DFT results

rhombohedral AgMg4Pt2 (R-3m) | MN12-L | DOS within ~0.2 eV of E_F 0.348 states/eV per atom
La6InGe2 (P-62m) | r2SCAN+SOC | ΔE_f -0.6 eV per atom
triclinic C18H10Cl2O2S2 (P-1), at a pressure of 0.5 GPa | r2SCAN+D3(BJ) (remark: doubtful) | electron band mass 5.28 m_e
NaBrF6 (R-3m) | r²SCAN | ΔE_f -1.4 eV per atom
CoAgNi6 (P2/m) | r²SCAN | crystallographic density D_x 9.412 g/cc | mean nearest-neighbor separation 2.456 Å | unit cell dimension a 4.423 Å | b lattice parameter 2.528 Å | lattice parameter c 8.301 Å | β (conventional cell) 99.41 degrees
trigonal Se6Te2TiZr3 (P3m1), at a pressure of 4.5 GPa | TASK | DOS within ~0.4 eV of E_F 0.220 states/eV per atom
TiAl2 (Pmmn) | r²SCAN | maximum distance from Ti to its first-shell neighbors 3.084 Å
triclinic C10H12As2O4 (P-1) | rVV10 (remark: doubtful) | m_h* (harmonic average over directions) 4.020 m_e
Co3Pb (Cmcm) | r²SCAN (remark: doubtful: it relaxed to a cell whose proportions differ from the given one's by over 8%) | magnetic moment 1.3 μ_B/atom
tetragonal CoMn3Ni4 (P4/mmm), (001)-plane biaxial strain: -3% | MEAM (force field) | atomic volume 11 Å³ per atom
tetragonal AgScTe2 (I-42d) | r²SCAN | stiffness matrix element C33 49.11 GPa | stiffness matrix element C44 9.67 GPa | ν_H 0.416 | v_L (polycrystal) 3.209 km/s | transverse sound velocity v_t of the polycrystalline aggregate 1.220 km/s | elastic Debye temperature θ_D 127.1 K
orthorhombic Hg2Pb3S4Te (Imm2) | PET-OMat-S (machine-learned potential) | atomic volume 34 Å³ per atom